{"compound": "triiron tetraselenide (Fe₃Se₄)", "space_group": "Fd3̄m", "method": "r²SCAN", "remark": "not the ground state; doubtful", "formation energy per atom [eV/atom]": -0.21, "lab value": "Fe3Se4 (γ): formation enthalpy -212.1 kJ/mol (298.15 K, direct synthesis calorimetry)"}
{"compound": "YPd₂AgGa₂", "space_group": "P3̄m1", "method": "WC", "remark": "doubtful: it includes the strain energy of another functional's geometry", "formation energy per atom [eV/atom]": -0.67}
{"compound": "InGa₂BAs₃P", "space_group": "Cm", "method": "DFT-LDA", "remark": "doubtful: it includes the strain energy of another functional's geometry", "formation energy per atom [eV/atom]": -0.08}
{"compound": "In₅GaP₅As", "space_group": "P3m1", "method": "GGA-PBEsol", "formation energy per atom [eV/atom]": -0.21}
{"compound": "Sc₂InAuO₆", "space_group": "P1̄", "method": "GGA-PBEsol", "formation energy per atom [eV/atom]": -2.25}
{"compound": "La₂Sc₄InGa₅", "space_group": "I4/mmm", "method": "vdW-DF-cx", "remark": "doubtful: it includes the strain energy of another functional's geometry", "formation energy per atom [eV/atom]": -0.59}
{"compound": "In₃GaN₂As₂", "space_group": "P3m1", "method": "GGA-PBEsol", "formation energy per atom [eV/atom]": 0.04}
{"compound": "BaTi₂Ir₂", "space_group": "I4/mmm", "method": "HSE", "formation energy per atom [eV/atom]": -0.60}
{"compound": "Sr₄BiMoH₄", "space_group": "Cmmm", "method": "optB88-vdW", "remark": "doubtful: it includes the strain energy of another functional's geometry", "formation energy per atom [eV/atom]": -0.25}
{"compound": "CsRbLi₄BiSb", "space_group": "Pmm2", "method": "HSE", "formation energy per atom [eV/atom]": -0.61}
{"compound": "KCu2As2", "space_group": "I4/mmm", "method": "r2SCAN+rVV10", "formation energy per atom [eV/atom]": -0.27}
{"compound": "Sc₆In₂O", "space_group": "Fm3̄m", "method": "MACE-MPA-0 (machine-learned potential)", "formation energy per atom [eV/atom]": -0.96}
{"compound": "Ge₂BiGaTe₅", "space_group": "Cm", "method": "HSE", "formation energy per atom [eV/atom]": -0.11}
{"compound": "Sc₄CS₂", "space_group": "Cmmm", "method": "r2SCAN+SOC", "formation energy per atom [eV/atom]": -1.53}
{"compound": "Nb4WC2N3", "space_group": "P-6m2", "method": "r²SCAN", "formation energy per atom [eV/atom]": -0.91}
{"compound": "zinc orthotitanate (Zn₂TiO₄)", "space_group": "C2/m", "method": "SCAN+rVV10", "remark": "doubtful: it includes the strain energy of another functional's geometry", "formation energy per atom [eV/atom]": -2.38, "lab value": "Zn2TiO4 (Fd-3m): formation enthalpy -393.1 kcal/mol, or -2.435 eV/atom (298 K)"}